First-principles data

formula & symmetry & theory & remark & result \\
\hline
Cd₂HgSeTe₂ & Cmc2₁, #36 & Stillinger-Weber (force field) & - & Voigt–Reuss–Hill shear modulus 19.98 GPa; Young's modulus E in the Hill approximation 52.26 GPa; Poisson's ratio (Hill) 0.308; polycrystalline longitudinal sound velocity 3.300 km/s; speed of sound (shear waves, polycrystal) 1.738 km/s; Debye temperature from elastic wave velocities 182.6 K \\
Y₂Sc₃In₂N₇ & I4mm, #107 & PET-MAD-S 1.6 (machine-learned potential) & - & Voigt–Reuss–Hill shear modulus 120.8 GPa; Young's modulus E in the Hill approximation 291.3 GPa; C11 337.7 GPa; C12 65.10 GPa; C13 99.19 GPa; C33 284.2 GPa \\
Y2FeIrGa4 & Amm2 & PET-OMat-S (machine-learned potential) & not the ground state & Voigt–Reuss–Hill shear modulus 25.67 GPa; Young's modulus E in the Hill approximation 70.48 GPa; Poisson's ratio (Hill) 0.373; polycrystalline longitudinal sound velocity 3.962 km/s; speed of sound (shear waves, polycrystal) 1.784 km/s; Debye temperature from elastic wave velocities 228.0 K \\
Ba₂SrFeO₆ & I4/m, #87 & r²SCAN & doubtful: the cell is unstable against strain in DFT & Voigt–Reuss–Hill shear modulus 43.75 GPa; Young's modulus E in the Hill approximation 116.2 GPa; C11 167.4 GPa; C12 110.5 GPa; C13 58.52 GPa; C33 219.7 GPa \\
Mn₂Fe₇Co & P1, #1 & MEAM (force field) & - & Voigt–Reuss–Hill shear modulus 77.03 GPa; Young's modulus E in the Hill approximation 200.7 GPa; largest normal-mode wavenumber at the simulation cell's Brillouin-zone center 288.3 cm⁻¹; E_mix (ref. MnFe₄ and MnCo₄, both C2/m) -26.87 meV/atom; Poisson's ratio (Hill) 0.303; polycrystalline longitudinal sound velocity 5.870 km/s \\
Mg₂ZrIr₃ & Cmmm, #65 & PET-OMAD-S (machine-learned potential) & - & Voigt–Reuss–Hill shear modulus 89.16 GPa; Young's modulus E in the Hill approximation 227.7 GPa; Poisson's ratio (Hill) 0.277; polycrystalline longitudinal sound velocity 4.756 km/s; speed of sound (shear waves, polycrystal) 2.641 km/s; Debye temperature from elastic wave velocities 351.2 K \\
Ti₆BSb₂ & P6̄2m, #189 & PET-OMat-S (machine-learned potential) & - & Voigt–Reuss–Hill shear modulus 68.05 GPa; Young's modulus E in the Hill approximation 171.7 GPa; C11 214.2 GPa; C12 90.68 GPa; C13 76.94 GPa; C33 173.0 GPa \\
AlTaO4 & P2/c & PBEsol & - & Voigt–Reuss–Hill shear modulus 105.8 GPa; Young's modulus E in the Hill approximation 273.8 GPa; Poisson's ratio (Hill) 0.294; polycrystalline longitudinal sound velocity 6.961 km/s; speed of sound (shear waves, polycrystal) 3.762 km/s; Debye temperature from elastic wave velocities 578.9 K \\
ordered Cd₀.₂Hg₀.₈S₀.₅Se₀.₅ & Cm, #8 & PBEsol & - & Voigt–Reuss–Hill shear modulus 14.79 GPa; Young's modulus E in the Hill approximation 40.75 GPa; Poisson's ratio (Hill) 0.378 \\
In₂Ga₂Al₃N₇ & Cm, #8 & PET-OMAD-S (machine-learned potential) & - & Voigt–Reuss–Hill shear modulus 85.19 GPa; Young's modulus E in the Hill approximation 219.1 GPa; largest normal-mode wavenumber at the simulation cell's Brillouin-zone center 755.0 cm⁻¹; E_mix (ref. In₄Al₃N₇ and Ga₄Al₃N₇, both Imm2) 9.409 meV/atom; Poisson's ratio (Hill) 0.286; empirical-model Hv 12.86 GPa \\
Hf3ZnO & Cmcm & MACE-MPA-0 (machine-learned potential) & - & Voigt–Reuss–Hill shear modulus 65.35 GPa; Young's modulus E in the Hill approximation 172.9 GPa; Poisson's ratio (Hill) 0.323; polycrystalline longitudinal sound velocity 4.456 km/s; speed of sound (shear waves, polycrystal) 2.280 km/s; Debye temperature from elastic wave velocities 299.9 K \\
VCr₃Al₅ & Imm2, #44 & PET-OMat-S (machine-learned potential) & - & Voigt–Reuss–Hill shear modulus 56.01 GPa; Young's modulus E in the Hill approximation 140.2 GPa; largest normal-mode wavenumber at the simulation cell's Brillouin-zone center 368.1 cm⁻¹; Poisson's ratio (Hill) 0.252; polycrystalline longitudinal sound velocity 6.150 km/s; speed of sound (shear waves, polycrystal) 3.543 km/s \\